Within LAK on r²SCAN geometries, an O atom (bonded to 2 In and 2 Zn; 2.53 Å from the defect) at an O vacancy holding two H (charge +2; as one H on metal and a hydroxyl; the missing O was bonded to 2 In and 1 Ga; nearest metals Ga at 1.7 Å, In at 2.0 Å, In at 2.4 Å, Ga at 3.3 Å and Zn at 3.8 Å) in amorphous InGaZnO4 of low density (4.75 g/cm³) (remark: such values missed their lab check; a learned potential made the glass) is found to have a quadrupole coupling C_Q of ¹⁷O of 3.40 MHz.